DFT results

ScBi2AlGaN5 [Cm] by PBEsol → bulk modulus B0 120 GPa
ReNi7 [No. 225] by r2SCAN (remark: doubtful) → bulk modulus B0 239 GPa
Cd6Cu [R-3] by PBEsol → bulk modulus B0 52 GPa
CaCdV2O7 [No. 5] by PET-OMAD-S (machine-learned potential) → bulk modulus B0 82 GPa
GdCoGe3 [No. 65] by r2SCAN → bulk modulus B0 106 GPa
Nb6V5Ni [No. 71] by r2SCAN → bulk modulus B0 183 GPa
Ag8Zr [No. 139] by PBEsol → bulk modulus B0 118 GPa
HoTeH [P-6m2] by PET-OMat-S (machine-learned potential) (remark: not the ground state) → bulk modulus B0 70 GPa
CsRbSn2O3 [No. 166] by LDA → bulk modulus B0 34 GPa
NbRh [No. 123] by PET-OMat-S (machine-learned potential) → bulk modulus B0 209 GPa
Ta3Ru3AgAl [No. 25] by PBEsol → bulk modulus B0 225 GPa
BaTiSe3 [No. 221] by r2SCAN → bulk modulus B0 66 GPa